First-principles data

Q: What does DFT (r2SCAN) give for La2Rh4ZnP3 in P-4m2?
A: The La 5d contribution to N(EF) in states per eV per La atom is 0.54, the La 4f contribution to N(EF) in states per eV per La atom is 0.077, the Rh 4d contribution to N(EF) in states per eV per Rh atom is 0.64, the Zn 3d contribution to N(EF) in states per eV per Zn atom is 0.013 and the P 3p contribution to N(EF) in states per eV per P atom is 0.31.

Task: estimate the r2SCAN shifted to the HSE06 gap result for monoclinic Rb2Ti3O7 in P21/m.
Answer: refractive index along the b axis at 589 nm 2.02, n at 589 nm along the indicatrix axis 27° from the crystallographic c axis 2.05 and n (λ = 589 nm, E at 17° to a) 2.11